MgZr4O9 (C2/m), electrons / HSE06+SOC / S (300 K, doping 1e+18 cm⁻³) -600 μV/K / S (300 K, doping 1e+19 cm⁻³) -402 μV/K / S (300 K, doping 1e+20 cm⁻³) -210 μV/K / S (300 K, doping 1e+21 cm⁻³) -44 μV/K
chalcopyrite MgSiN2 (No. 122), p-type conduction / r2SCAN+SOC / S (300 K, doping 1e+18 cm⁻³) 698 μV/K / S (300 K, doping 1e+19 cm⁻³) 500 μV/K / S (300 K, doping 1e+20 cm⁻³) 307 μV/K / S (300 K, doping 1e+21 cm⁻³) 146 μV/K
rhombohedral TlClO3 (No. 160), p-type conduction / r2SCAN+SOC / S (300 K, doping 1e+18 cm⁻³) 776 μV/K / S (300 K, doping 1e+19 cm⁻³) 578 μV/K / S (300 K, doping 1e+20 cm⁻³) 382 μV/K / S (300 K, doping 1e+21 cm⁻³) 196 μV/K
orthorhombic SrMg2CrN4 (No. 31), electron carriers / HSE06+SOC / S (300 K, doping 1e+18 cm⁻³) -723 μV/K / S (300 K, doping 1e+19 cm⁻³) -525 μV/K / S (300 K, doping 1e+20 cm⁻³) -328 μV/K / S (300 K, doping 1e+21 cm⁻³) -141 μV/K
CsCa(N3)3·H2O (P-1), electrons / HSE06+SOC / S (300 K, doping 1e+18 cm⁻³) -643 μV/K / S (300 K, doping 1e+19 cm⁻³) -444 μV/K / S (300 K, doping 1e+20 cm⁻³) -246 μV/K / S (300 K, doping 1e+21 cm⁻³) -56 μV/K
tetragonal Ta2Co2AlSb (No. 122), p-type conduction / HSE06+SOC / S (300 K, doping 1e+18 cm⁻³) 540 μV/K / S (300 K, doping 1e+19 cm⁻³) 343 μV/K / S (300 K, doping 1e+20 cm⁻³) 166 μV/K / S (300 K, doping 1e+21 cm⁻³) 74 μV/K
monoclinic SrSn(PO4)2 (No. 15), electron carriers / r2SCAN+SOC / S (300 K, doping 1e+18 cm⁻³) -440 μV/K / S (300 K, doping 1e+19 cm⁻³) -247 μV/K / S (300 K, doping 1e+20 cm⁻³) -90 μV/K / S (300 K, doping 1e+21 cm⁻³) -22 μV/K
scheelite-type YVO4 (No. 88), electron carriers / HSE06+SOC / S (300 K, doping 1e+18 cm⁻³) -726 μV/K / S (300 K, doping 1e+19 cm⁻³) -528 μV/K / S (300 K, doping 1e+20 cm⁻³) -332 μV/K / S (300 K, doping 1e+21 cm⁻³) -158 μV/K
rhombohedral Sr3ScRhO6 (No. 167), p-type conduction / r2SCAN+SOC / S (300 K, doping 1e+18 cm⁻³) 678 μV/K / S (300 K, doping 1e+19 cm⁻³) 481 μV/K / S (300 K, doping 1e+20 cm⁻³) 291 μV/K / S (300 K, doping 1e+21 cm⁻³) 134 μV/K
monoclinic Ba3Cd2Sb4 (No. 12), p-type conduction / r2SCAN+SOC (remark: The undoped crystal's own electrons and holes change the coefficient by 10 μV/K or more up to 10²⁰ per cm³ at 300 K, up to 10²⁰ at 600 K and up to 10²¹ at 900 K, and the second set's often at heavier doping and lower temperature too. Those values, of which some even have their sign reversed, hang on the overlap, and on giving electrons and holes the same relaxation time. r2SCAN can close a real gap. HSE06 gives these bands no gap) / S (300 K, doping 1e+18 cm⁻³) -8 μV/K / S (300 K, doping 1e+19 cm⁻³) -6 μV/K / S (300 K, doping 1e+20 cm⁻³) 21 μV/K / S (300 K, doping 1e+21 cm⁻³) 12 μV/K
CuSnSeF (P4/nmm), holes / r2SCAN+SOC (remark: The undoped crystal's own electrons and holes change the coefficient by 10 μV/K or more up to 10¹⁸ per cm³ at 600 K and up to 10¹⁹ at 900 K, and the second set's often at heavier doping and lower temperature too. Those values, of which some even have their sign reversed, hang on the gap, and on giving electrons and holes the same relaxation time. r2SCAN usually makes a gap too narrow. HSE06 gives these bands a gap of 1.23 eV) / S (300 K, doping 1e+18 cm⁻³) 643 μV/K / S (300 K, doping 1e+19 cm⁻³) 445 μV/K / S (300 K, doping 1e+20 cm⁻³) 251 μV/K / S (300 K, doping 1e+21 cm⁻³) 80 μV/K
benitoite (BaTiSi3O9), p-type conduction / HSE06+SOC / S (300 K, doping 1e+18 cm⁻³) 693 μV/K / S (300 K, doping 1e+19 cm⁻³) 495 μV/K / S (300 K, doping 1e+20 cm⁻³) 296 μV/K / S (300 K, doping 1e+21 cm⁻³) 106 μV/K
monoclinic BiIn2GaS6 (No. 11), p-type conduction / r2SCAN+SOC / S (300 K, doping 1e+18 cm⁻³) 666 μV/K / S (300 K, doping 1e+19 cm⁻³) 468 μV/K / S (300 K, doping 1e+20 cm⁻³) 272 μV/K / S (300 K, doping 1e+21 cm⁻³) 85 μV/K
rhombohedral MgSe (No. 160), electron carriers / HSE06+SOC / S (300 K, doping 1e+18 cm⁻³) -293 μV/K / S (300 K, doping 1e+19 cm⁻³) -120 μV/K / S (300 K, doping 1e+20 cm⁻³) -31 μV/K
hexagonal MoSeS (No. 187), electron carriers / HSE06+SOC / S (300 K, doping 1e+18 cm⁻³) -519 μV/K / S (300 K, doping 1e+19 cm⁻³) -321 μV/K / S (300 K, doping 1e+20 cm⁻³) -128 μV/K / S (300 K, doping 1e+21 cm⁻³) -18 μV/K
brannerite-type MgV2O6, p-type conduction / HSE06+SOC / S (300 K, doping 1e+18 cm⁻³) 714 μV/K / S (300 K, doping 1e+19 cm⁻³) 516 μV/K / S (300 K, doping 1e+20 cm⁻³) 318 μV/K / S (300 K, doping 1e+21 cm⁻³) 131 μV/K
triclinic BaCaAs2O7 (No. 2), electron carriers / HSE06+SOC / S (300 K, doping 1e+18 cm⁻³) -399 μV/K / S (300 K, doping 1e+19 cm⁻³) -209 μV/K / S (300 K, doping 1e+20 cm⁻³) -66 μV/K
orthorhombic Zn2BeO3 (No. 44), electron carriers / r2SCAN+SOC / S (300 K, doping 1e+18 cm⁻³) -344 μV/K / S (300 K, doping 1e+19 cm⁻³) -161 μV/K / S (300 K, doping 1e+20 cm⁻³) -46 μV/K
SrZn2As2 (P-3m1), holes / r2SCAN+SOC (remark: The undoped crystal's own electrons and holes change the coefficient by 10 μV/K or more up to 10¹⁹ per cm³ at 900 K, and the second set's often at heavier doping and lower temperature too. Those values hang on the gap, and on giving electrons and holes the same relaxation time. r2SCAN usually makes a gap too narrow. HSE06 gives these bands a gap of 1.05 eV) / S (300 K, doping 1e+18 cm⁻³) 360 μV/K / S (300 K, doping 1e+19 cm⁻³) 194 μV/K / S (300 K, doping 1e+20 cm⁻³) 81 μV/K / S (300 K, doping 1e+21 cm⁻³) 30 μV/K
monoclinic AsSe2 (No. 12), p-type conduction / r2SCAN+SOC (remark: The undoped crystal's own electrons and holes change the coefficient by 10 μV/K or more up to 10¹⁹ per cm³ at 900 K, and the second set's often at heavier doping and lower temperature too. Those values hang on the gap, and on giving electrons and holes the same relaxation time. r2SCAN usually makes a gap too narrow. HSE06 gives these bands a gap of 1.06 eV) / S (300 K, doping 1e+18 cm⁻³) 487 μV/K / S (300 K, doping 1e+19 cm⁻³) 289 μV/K / S (300 K, doping 1e+20 cm⁻³) 101 μV/K / S (300 K, doping 1e+21 cm⁻³) 36 μV/K
orthorhombic Pr2NCl3 (No. 72), electron carriers / HSE06 hybrid DFT / S (300 K, doping 1e+18 cm⁻³) -606 μV/K / S (300 K, doping 1e+19 cm⁻³) -409 μV/K / S (300 K, doping 1e+20 cm⁻³) -221 μV/K / S (300 K, doping 1e+21 cm⁻³) -74 μV/K
trigonal GaSiTe3 (No. 162), p-type conduction / HSE06+SOC / S (300 K, doping 1e+18 cm⁻³) 372 μV/K / S (300 K, doping 1e+19 cm⁻³) 188 μV/K / S (300 K, doping 1e+20 cm⁻³) 82 μV/K / S (300 K, doping 1e+21 cm⁻³) 65 μV/K
monoclinic CaGa2TeO6 (No. 15), p-type conduction / r2SCAN+SOC / S (300 K, doping 1e+18 cm⁻³) 751 μV/K / S (300 K, doping 1e+19 cm⁻³) 553 μV/K / S (300 K, doping 1e+20 cm⁻³) 355 μV/K / S (300 K, doping 1e+21 cm⁻³) 164 μV/K
triclinic ScSeS (No. 2), electron carriers / HSE06+SOC / S (300 K, doping 1e+18 cm⁻³) -650 μV/K / S (300 K, doping 1e+19 cm⁻³) -452 μV/K / S (300 K, doping 1e+20 cm⁻³) -258 μV/K / S (300 K, doping 1e+21 cm⁻³) -75 μV/K
hexagonal W3MoSe4S4 (No. 187), electron carriers / r2SCAN+SOC (remark: The undoped crystal's own electrons and holes change the coefficient by 10 μV/K or more up to 10¹⁹ per cm³ at 900 K, and the second set's often at heavier doping and lower temperature too. Those values hang on the gap, and on giving electrons and holes the same relaxation time. r2SCAN usually makes a gap too narrow. HSE06 gives these bands a gap of 0.96 eV) / S (300 K, doping 1e+18 cm⁻³) -503 μV/K / S (300 K, doping 1e+19 cm⁻³) -306 μV/K / S (300 K, doping 1e+20 cm⁻³) -116 μV/K / S (300 K, doping 1e+21 cm⁻³) -41 μV/K
In4GeS3 (I4/mmm), electrons / r2SCAN+SOC (remark: The undoped crystal's own electrons and holes change the coefficient by 10 μV/K or more up to 10²¹ per cm³ at 300 K, up to 10²¹ at 600 K and up to 10²¹ at 900 K, and the second set's often at heavier doping and lower temperature too. Those values hang on the overlap, and on giving electrons and holes the same relaxation time. r2SCAN can close a real gap. HSE06 gives these bands no gap) / S (300 K, doping 1e+18 cm⁻³) -3 μV/K / S (300 K, doping 1e+19 cm⁻³) -3 μV/K / S (300 K, doping 1e+20 cm⁻³) -2 μV/K / S (300 K, doping 1e+21 cm⁻³) -1 μV/K
monoclinic Ba3NF3 (No. 11), p-type conduction / r2SCAN+SOC (remark: The undoped crystal's own electrons and holes change the coefficient by 10 μV/K or more up to 10¹⁸ per cm³ at 900 K, and the second set's often at heavier doping and lower temperature too. Those values hang on the gap, and on giving electrons and holes the same relaxation time. r2SCAN usually makes a gap too narrow. HSE06 gives these bands a gap of 2.27 eV) / S (300 K, doping 1e+18 cm⁻³) 723 μV/K / S (300 K, doping 1e+19 cm⁻³) 525 μV/K / S (300 K, doping 1e+20 cm⁻³) 327 μV/K / S (300 K, doping 1e+21 cm⁻³) 138 μV/K
monoclinic Ba3Ag2S4 (No. 12), p-type conduction / HSE06+SOC / S (300 K, doping 1e+18 cm⁻³) 579 μV/K / S (300 K, doping 1e+19 cm⁻³) 382 μV/K / S (300 K, doping 1e+20 cm⁻³) 198 μV/K / S (300 K, doping 1e+21 cm⁻³) 77 μV/K
AgB4O6F (C2), electrons / HSE06+SOC / S (300 K, doping 1e+18 cm⁻³) -444 μV/K / S (300 K, doping 1e+19 cm⁻³) -251 μV/K / S (300 K, doping 1e+20 cm⁻³) -91 μV/K / S (300 K, doping 1e+21 cm⁻³) -21 μV/K
rhombohedral Zr3Al4C6 (No. 166), p-type conduction / r2SCAN+SOC (remark: The undoped crystal's own electrons and holes change the coefficient by 10 μV/K or more up to 10²¹ per cm³ at 300 K, up to 10²¹ at 600 K and up to 10²¹ at 900 K, and the second set's often at heavier doping and lower temperature too. Those values hang on the overlap, and on giving electrons and holes the same relaxation time. r2SCAN can close a real gap. HSE06 gives these bands no gap) / S (300 K, doping 1e+18 cm⁻³) 2 μV/K / S (300 K, doping 1e+19 cm⁻³) 2 μV/K / S (300 K, doping 1e+20 cm⁻³) 3 μV/K / S (300 K, doping 1e+21 cm⁻³) 5 μV/K
cubic Sr2AgBi (No. 225), p-type conduction / HSE06+SOC / S (300 K, doping 1e+18 cm⁻³) -8 μV/K / S (300 K, doping 1e+19 cm⁻³) 105 μV/K / S (300 K, doping 1e+20 cm⁻³) 74 μV/K / S (300 K, doping 1e+21 cm⁻³) 35 μV/K
rhombohedral Sr3GeN3 (No. 148), p-type conduction / HSE06+SOC / S (300 K, doping 1e+18 cm⁻³) 582 μV/K / S (300 K, doping 1e+19 cm⁻³) 385 μV/K / S (300 K, doping 1e+20 cm⁻³) 197 μV/K / S (300 K, doping 1e+21 cm⁻³) 60 μV/K